Computed values

- Na3AuO in Pm-3m: DFT-PBEsol elastic modulus C44 19.10 GPa, Poisson's ratio (Voigt–Reuss–Hill average) 0.240, isotropic aggregate VP 3.576 km s⁻¹, shear sound speed (polycrystalline) 2.091 km s⁻¹, ΘD (elastic) 259.1 K
- tetragonal Nb5VIn2 in I4/mmm: DFT-PBEsol volume 17.8 A^3/atom
- In3AlP3As in Amm2: DFT-r2SCAN (remark: without LO-TO splitting) ω_max(Γ) 398 1/cm
- monoclinic BeCd3SeTe3 in Cm: DFT (LDA) average electron effective mass 0.08 m_e
- PdC2 in Pa-3: SCAN (remark: doubtful: it includes the strain energy of another functional's geometry) formation energy per atom 1.07 eV atom⁻¹
- Ir2Cu2Ag in C2/m: DFT-r2SCAN DOS near EF (about ±0.2 eV) 0.630 states/eV per atom
- monoclinic MoSTe in C2/m, in the HfSTe lattice: PBEsol+SOC net magnetic moment μ 0.00 Bohr magnetons per atom
- tetragonal Ba2HfTaO6 in P4/mmm: MACE-MPA-0 (machine-learned potential) Hill shear modulus 78.16 GPa, isotropic Young's modulus in the Voigt–Reuss–Hill (VRH) scheme 200.3 GPa, elastic modulus C11 254.5 GPa, elastic modulus C12 112.5 GPa, elastic modulus C13 89.99 GPa, elastic modulus C33 282.3 GPa
- tetragonal K2SCl4I2 in I4/m: DFT-r2SCAN reciprocal of the direction-averaged inverse hole effective mass 1.357 m_e, maximum zone-centre vibrational frequency of the computational cell 325.0 1/cm
- ScCo2Ag in P4/mmm: DFT-PBEsol volume 13.8 A^3/atom
- monoclinic InGaAl2Sb2As2 in Cm, uniaxial strain ∥ [010]: +1.2%: WC calculated direct band gap 0.180 eV
- orthorhombic Zr4IrCu in Cmmm: DFT (LDA) formation energy per atom -0.40 eV atom⁻¹